tetragonal Mn2CoIrPt4 (P4/mmm) (1/1 superlattice) was studied in r2SCAN (remark: doubtful: the cell isn't fully relaxed), where its total magnetic moment per atom equals 1.33 μB/atom.
Within r2SCAN, rhombohedral V3Mo3RhGa (R3) (1/1 superlattice) is found to have a DOS within ~0.4 eV of EF of 1.050 states/eV per atom.
Hf2Ga (I4/mcm) was studied in MS-B86bl, where its power reflection coefficient at 589 nm equals 42.61 %, its n at 589 nm equals 3.014, its 589 nm extinction coefficient equals 2.213, its n at 193 nm equals 2.378 and its 193 nm extinction coefficient equals 2.703.
Within optPBE-vdW, SrCaAg (Cmcm) (remark: doubtful: it includes the strain energy of another functional's geometry) is found to have an E_f of -0.22 eV/atom.